First-principles data

Q: What does HSE06-D3(BJ)//r2SCAN+rVV10 give for the reaction SiH2I2(g) → SiH2I* + I* (dissociative adsorption; the two halves go to neighbouring atoms of two dimers in one row) at whichever two nearby dimer atoms give the lowest path (bare Si and bare Si) on clean Si(001) 2×1 (2.36 nm² cell) (remark: r2SCAN+rVV10 missed its lab check on barriers; a lower path may exist; a state with two lone dangling bonds may have a lower, spin-polarized form)?
A: The forward reaction barrier from the adsorbed state is 0.15 eV, the transition-state energy relative to the separated reactants is -0.92 eV, the reverse barrier is 2.25 eV and the maximum uphill energy along the reaction pathway, from any state to any later one is 0.15 eV.